We ran r²SCAN on an O atom (neighbours Ga at 1.83 Å (which has 5 O), Zn at 2.03 Å (4 O), In at 2.14 Å (6 O), In at 2.25 Å (5 O); 3.19 Å from the defect) at an O vacancy (charge 0; the missing O was bonded to 2 In and 1 Ga; nearest metals Ga at 1.6 Å, In at 1.8 Å, In at 2.4 Å, Ga at 3.3 Å and Zn at 3.4 Å) in non-crystalline InGaZnO₄ formed by cooling at 3 kelvin per picosecond (remark: such values missed their lab check; a learned potential made the glass) and found that its ¹⁷O QCC (C_Q) is -2.58 MHz and its EFG asymmetry parameter η is 0.61.
When the reaction AlH* + F* + H2(g) → AlH2* + HF(g) at a top Al atom (originally bonded to 3 O and 3 F) on fluorinated α-Al₂O₃(0001), θ(F) = 15.3 nm⁻² (1.37 nm² surface cell) is calculated with r2SCAN+rVV10 (remark: not checked against measurements), the energy change on ligand uptake is 2.21 eV.
When gaseous IrI(CO)2 (name: dicarbonyliodoiridium) is calculated with r2SCAN-D4//ωB97X-D3(BJ) (remark: not checked against measurements; probably a little low, as the bonds to iodine come out too short), the vertical electron affinity (VEA) is 1.80 eV and the vertical detachment energy of the anion is 2.66 eV.
We ran scalar-relativistic r2SCAN on a pair of neutral He and Zr atoms in vacuum (lowest-lying state found, taken as positive with the positive pole at Zr) and found that its dipole moment at a separation of 0.7 Å is 1.86 D, its dipole moment at a separation of 0.8 Å is 2.04 D, its dipole moment at a separation of 0.9 Å is 1.96 D, its dipole moment at a separation of 1 Å is 1.66 D, its dipole moment at a separation of 1.1 Å is 1.20 D and its dipole moment at a separation of 1.2 Å is 0.94 D.
When Ba₂Ge₄Pd₅ (Cmce) (geometry optimized at the r²SCAN level, axis convention c < a < b) is calculated with GGA-PBEsol, the ρλ along the a axis at constant λ is 28.0 ×10⁻¹⁶ Ω m², the ρλ along the b axis at constant λ is 48.6 ×10⁻¹⁶ Ω m², the resistivity–mean free path product for transport along c, constant-λ approximation is 20.5 ×10⁻¹⁶ Ω m² and the ρ_0λ from the directionally averaged conductivity in the constant-mean-free-path approximation is 28.6 ×10⁻¹⁶ Ω m².
When a Ga atom (with a share of the trapped electrons; neighbours O at 1.84, 1.87 and 1.87 Å; nearest metal Ga at 2.44 Å; 1.49 Å from the defect) at an O vacancy (charge 0; the missing O was bonded to 3 Ga; nearest metals Ga at 1.5 Å, Ga at 1.6 Å, Ga at 2.2 Å, Ga at 3.4 Å and Ga at 3.7 Å) in amorphous Ga-Zn oxide (Ga:Zn = 5:1) is calculated with LAK ΔSCF on r2SCAN geometries (remark: not checked against measurements; a learned potential made the glass), the Ga 2p XPS binding energy shift vs. the mean over Ga atoms in the defect-free film is -0.48 eV.
When the reaction Ta((CH3)3CN)(N(CH3)2)2(NH3)* → Ta((CH3)3CN)(N(CH3)2)(NH3)* + N(CH3)2* on N-terminated ε-TaN(10-11) is calculated with rev-vdW-DF2 (remark: this method missed its lab check; the barrier may be too low, as DFT didn't follow the whole path), the reaction barrier measured from the adsorbed reactant is 0.67 eV.
We ran DD-r2SCAN + one-dimensional multiphonon theory with HSE06 coupling on a F_N center in wurtzite gallium nitride (M_tot = 1 μ_B at q = +1, M_tot = 0 μ_B at q = 0) (remark: one charge is never the lowest (negative U); such values missed their lab check badly, and real capture can be far faster) and found that its direct NMP hole capture cross section, 300 K, charge state 0 is 1.9e-21 cm².
We ran r²SCAN on magnesium diffusing interstitially in cubic yttria (Ia3̄) (path: the lowest for long-range travel, charge +2) (remark: a rival form or path lies close; not checked against measurements) and found that its ΔP_min, lowest principal value of the transition-state elastic dipole tensor less the orientational average of the ground-state one (P > 0 for expansion) is -7.6 eV, its middle eigenvalue of ΔP = P_saddle − ⟨P_ground state⟩, with ⟨ ⟩ the average over orientations (positive for lattice expansion) is 2.2 eV and its highest principal value of the activation elastic dipole tensor (saddle point minus orientation-averaged ground state, positive for expansion) is 4.6 eV.
We ran ωB97M-V//ωB97X-D3(BJ) on the gas-phase ion-pair formation e⁻ + Si(NsBu2) → Si⁻ + NsBu2⁺ (rearranged) + e⁻ (remark: not checked against measurements) and found that its thermochemical onset at 0 K is 7.02 eV.
We ran HSE06 on r2SCAN+rVV10 geometries on a freestanding anatase (I41/amd) TiO₂ (112) slab with 6 cation layers (+2% in-plane biaxial strain, unpassivated) (remark: not checked against measurements; these methods wrongly put other TiO2 phases below rutile) and found that its energy relative to the bulk rutile (P42/mnm) phase without strain is 184.8 meV per cation and its energy of the equally strained crystal that it was cut from relative to the bulk rutile (P42/mnm) phase without strain is -68.3 meV per cation.
When the gas-phase dissociation TaCl5(SMe2)⁺ (in loosely held pieces) → TaCl5⁺ + Me2S is calculated with ωB97M-V//ωB97X-D3(BJ) (remark: not checked against measurements; DFT may falsely share the charge between the ion's pieces), the dissociation energy (T = 0 K) is 2.29 eV.
When the mean line of the regular Al atoms inside the amorphous Al2O3 in a stack of Al₂O₃ layer on the (110) surface of In₀.₅Ga₀.₅As is calculated with HSE06 ΔSCF (remark: one small model of the interface; the alloy is an ordered stand-in), the Al 2p BE referenced to the In₀.₅Ga₀.₅As VBM (calibrated to a single experimental peak) is 75.54 eV.
When the reaction Ta(Cp)* → Ta(cyclo[CCHCHCHCH])* + H* on Al-terminated Al3Ta(110) is calculated with optB88-vdW//rev-vdW-DF2 (remark: the same calculation in rev-vdW-DF2 missed its lab check), the reaction barrier measured from the adsorbed reactant is 1.80 eV.
We ran rev-vdW-DF2 on Al(CH₃)(ad) + H(ad) → Al(ad) + CH₄(ad) on Al/Ni-terminated NiAl(110) (remark: this method missed its lab check) and found that its activation energy relative to the separately adsorbed reactants is 1.85 eV.
We ran PBEsol on r2SCAN geometries on tin diffusion by exchange with a vacancy in CoSi₂ (cobalt disilicide) (Fm3̄m) (replacing silicon, with a silicon-site vacancy as its partner) (remark: not checked against measurements; a structure wasn't relaxed in its final electronic state; activation energies built on it missed their lab check) and found that its migration barrier in all three dimensions is 1.41 eV and its highest saddle-point energy for solute jumps, relative to the most stable solute–vacancy pair is 1.41 eV.
When the ligand transfer F* + Hacac → acac* + HF, which hands acac to a top Y atom (originally bonded to 8 F) on (010) facet of YF₃ (1.66 nm² surface cell) is calculated with HSE06-D3(BJ)//r2SCAN+rVV10 (remark: r2SCAN+rVV10 missed its lab check on barriers), the E(TS) − E(adsorbed state) is 0.52 eV, the ΔE_TS (relative to the separated reactants) is -0.73 eV, the reverse barrier height referenced to the adsorbed products is 0.19 eV and the highest overall barrier between any state and a later state, with the desorption step counted is 1.13 eV.
When a Zn atom (neighbours O at 1.96, 1.97, 2.10 and 2.11 Å; H at 1.74 Å; nearest metal Zn at 2.93 Å; 1.74 Å from the defect) at interstitial H (charge 0; as H on metal; nearest metals Zn at 1.7 Å, Zn at 1.8 Å, In at 2.3 Å, In at 2.7 Å and Zn at 3.5 Å) in a-InZnO (In:Zn = 1:2) is calculated with LAK on r2SCAN geometries (remark: a learned potential made the glass; the isotropic part lacks core polarization; this form is never the stable one in HSE06), the ⁶⁷Zn Fermi contact coupling constant is 3.8 MHz, the zinc-67 principal hyperfine parameter A of smallest magnitude is -3.6 MHz, the intermediate-magnitude principal component of the zinc-67 hyperfine interaction is -5.6 MHz and the ⁶⁷Zn hyperfine tensor eigenvalue of greatest magnitude is 20.5 MHz.
We ran B3LYP-D4/C-PCM with no outer waters on the [BaF(OH)(H₂O)₇] species in an aqueous medium (distorted tricapped trigonal prismatic, singlet) and found that its max. harmonic vib. freq. is 3845 1/cm.
When the gas-phase dissociation Mg(OH)(OEt)⁻ → Mg(OH)⁻ + OEt is calculated with ωB97M-V//ωB97X-D3(BJ) (remark: not checked against measurements; a structure keeps a stray imaginary mode), the dissociation energy (T = 0 K) is 3.07 eV.
When an O atom (bonded to 1 In and 3 Zn; 3.81 Å from the defect) at an O vacancy holding two H (charge +2; as one H on metal and a hydroxyl; the missing O was bonded to 1 In, 1 Ga and 2 Zn; nearest metals Ga at 1.9 Å, Zn at 2.0 Å, Zn at 2.2 Å, In at 3.1 Å and Ga at 3.5 Å) in non-crystalline In–Ga–Zn oxide with [In]:[Ga]:[Zn] = 1:3:6 is calculated with HSE06 on r2SCAN geometries (remark: such values missed their lab check; a learned potential made the glass), the ¹⁷O QCC (C_Q) is -2.58 MHz.
We ran HSE06 on C on Si's site next to a vacancy of O in alpha-quartz SiO2 (P3221) (charge +1, spin 1/2, about C1 symmetry, nucleus: O with 1 C at 1.27 Å and 1 Si at 1.70 Å, 3.95 Å from the atom with the most spin) (remark: this charge is never the stable one) and found that its ¹⁷O HFC principal value A_ii (lowest in magnitude) is -3.05 MHz, its intermediate-magnitude principal value of the ¹⁷O hyperfine tensor is -3.07 MHz, its largest-magnitude principal value of the ¹⁷O hyperfine tensor is -5.64 MHz and its core-polarisation term of the isotropic ¹⁷O HFCC is 0.43 MHz.
When a pair of neutral Cu and Zr atoms in vacuum (lowest-lying state found, measured from the free-atom dissociation limit) is calculated with scalar-relativistic PBE0 (remark: not checked against measurements), the interaction potential at an internuclear distance of 0.25 Å is 11710.6 eV, the interaction potential at an internuclear distance of 0.3 Å is 7526.5 eV, the interaction potential at an internuclear distance of 0.35 Å is 5038.6 eV, the interaction potential at an internuclear distance of 0.4 Å is 3513.2 eV, the interaction potential at an internuclear distance of 0.45 Å is 2500.4 eV and the interaction potential at an internuclear distance of 0.5 Å is 1826.2 eV.
When Ga-doped polar orthorhombic Hf₀.₅Zr₀.₅O₂ (Pca2₁) with Ga on 6.25% of cation sites and charge-compensating vacancies on 1.56% of O sites ((111)-oriented film at -1% epitaxial strain, biaxial, one Hf₁₅Zr₁₅Ga₂O₆₃ special quasirandom structure, uniform switching in which polar layers become spacers and vice versa) is calculated with r2SCAN+rVV10, the average anion displacement relative to the cations is 0.471 Å and the effective charge per anion over the polarisation reversal path is -1.96 e.
We ran r2SCAN-D4//ωB97X-D3(BJ) on gaseous W(CO)(N2) (name: carbonyl(dinitrogen)tungsten) (remark: not checked against measurements) and found that its vertical detachment energy of the anion is 1.55 eV.
When the reaction Si-N + HF → Si-F + H-N of one molecule with one Si-N bond in SiOCN glass (H atomic fraction 11%, model stoichiometry Si₄₀O₄₀N₁₈C₁₀H₁₄) (at one 1.75 Å Si–N bond selected for a low-energy product, attacked Si coordinated by 2 O and 2 N, leaving N by 3 Si at 125° and 126° to that bond) is calculated with r2SCAN on r2SCAN+rVV10 geometries (remark: the same calculation in r2SCAN+rVV10 missed its lab check on reaction energies; the glass is a bond-switching model), the reaction energy relative to the gas-phase molecule and the pristine glass (negative = exothermic) is -1.61 eV.
When an O atom (neighbours Ga at 1.88 Å (which has 4 O), In at 2.14 Å (6 O), In at 2.22 Å (5 O), In at 2.24 Å (6 O)) in non-crystalline In–Ga–Zn oxide with [In]:[Ga]:[Zn] = 10:1:1 (defect-free, melt-quenched sample 1, broadened by 1 eV, energy scale aligned to the experimental peak of ZnO) is calculated with LAK with a full core hole on r2SCAN geometries (remark: such values missed their lab check; a learned potential made the glass), the onset energy of the oxygen K-edge NEXAFS spectrum at the 0.25 Mb level is 532.25 eV, the normalized first moment of the O K-edge XAS spectrum over 528–548 eV is 538.50 eV, the energy of the 1st of 2 peaks in the oxygen K-edge X-ray absorption spectrum is 534.2 eV and the absorption peak position E_peak at the O K edge (peak 2 of 2) is 538.4 eV.
We ran PBEsol on r2SCAN+rVV10 geometries on perovskite BaTiO3 with 2 Ta for Ti and 1 Ba vacancy in 8 formula units (lowest arrangement found, stress-free, space group Cm, pseudocubic axes a ≤ b ≤ c) (remark: not checked against measurements) and found that its average Born effective charge of Ba along the a axis is 2.75 e, its ⟨Z*_bb⟩ of Ba is 2.75 e, its mean cc component of the Born effective charge tensor of Ba is 2.80 e, its average Born effective charge of Ta along the a axis is 8.11 e, its ⟨Z*_bb⟩ of Ta is 8.11 e and its mean cc component of the Born effective charge tensor of Ta is 7.82 e.
When a single ruthenium atom substituted into the copper lattice 4.1 Å beneath the (111) face is calculated with r2SCAN+rVV10 on rescaled rev-vdW-DF2 geometries (remark: the same calculation in rev-vdW-DF2 missed its lab check on pure metals), the energy to replace one copper atom with ruthenium using the elemental solids as reservoirs is 1.00 eV.
When the SiF₃-OGe(OH)₃ + OH⁻ reaction (aqueous, Si-O cleavage, SiGe oxide cluster model) (associative alternative to the lowest reaction path identified, at 1 M etchant with 3 more explicit waters) is calculated with r2SCAN-D4/SMD//B3LYP-D4 (remark: this method missed its lab check), the largest free energy barrier at 25 °C measured from the reactants or any preceding minimum is 72.3 kJ/mol.
When a C atom (in C7H9Ru; bonded to H, 2 C and Ru; one of 4 alike) of the adsorbed product of the step O-H* + Ru(EtCp)2 → O-Ru(EtCp)* + EtCpH on hydroxylated m-HfO₂(1̄11) with terminal and bridging OH coverages of 2.3 and 2.3 nm⁻² (adsorbed at a surface density of 0.76 × 10¹⁴ per cm²) is calculated with r2SCAN ΔSCF on r2SCAN+rVV10 geometries (remark: not checked against measurements; the product may have lower forms), the core-level C 1s binding-energy shift (relative to C bonded to H, 2 C and Ru in gaseous Ru(EtCp)2, 1.43, 1.43 and 2.18 Å from its heavy neighbours) is 0.01 eV, the initial-state part of the C 1s shift (relative to C bonded to H, 2 C and Ru in gaseous Ru(EtCp)2, 1.43, 1.43 and 2.18 Å from its heavy neighbours) is 0.93 eV and the final-state (screening) part of the C 1s shift (relative to C bonded to H, 2 C and Ru in gaseous Ru(EtCp)2, 1.43, 1.43 and 2.18 Å from its heavy neighbours) is -0.92 eV.
We ran DD-RSH-CAM on a Taᵢ center in monoclinic zirconium dioxide (P2₁/c) (remark: a lower state may be missing; an unsure finite-size correction; this method missed its lab check on levels) and found that its ZPL (e⁻ capture at q = +5) is 3.35 eV, its Franck-Condon shift d_FC for capture of an electron by a center of charge +5 is 1.04 eV, its average phonon energy for electron capture in charge state +5 is 73 meV, its Huang–Rhys factor (lower bound) for electron capture in the +5 charge state is 14.4, its classical barrier for electron capture by multiphonon emission at a center of charge +5 is 1.27 eV and its luminescence band maximum for radiative capture of an electron by the defect with charge +5 is 2.30 eV.